Simulation summary

Q: What does r2SCAN+rVV10 give for PuBi<sub>2</sub> [No. 63]?
A: The free-carrier plasma frequency is 3.12 eV, the root-mean-square Fermi velocity is 3.57 ×10⁵ m/s, the interconnect figure of merit ρλ is 22.1 ×10⁻¹⁶ Ω m², the lowest free-carrier plasma energy is 1.18 eV, the largest principal plasma frequency is 3.94 eV and the resistivity–mean free path product along the best axis is 13.9 ×10⁻¹⁶ Ω m².

Q: What does r2SCAN+rVV10 give for Sr<sub>3</sub>CaN<sub>2</sub>I<sub>2</sub> [No. 8]?
A: The average QTAIM charge of Sr is 1.41 e, the average QTAIM charge of Ca is 1.44 e, the average QTAIM charge of N is -2.02 e and the average QTAIM charge of I is -0.82 e.

Task: estimate the r2SCAN result for Ba<sub>5</sub>InSi<sub>2</sub> [No. 140].
Answer: DOS at E<sub>F</sub> 0.48 per eV per atom

Task: estimate the r2SCAN+rVV10 result for Ba<sub>2</sub>PtBiN [No. 123].
Answer: real part of the dielectric constant at a wavelength of 633 nm 4.3 and imaginary part of the relative permittivity at 633 nm 5.3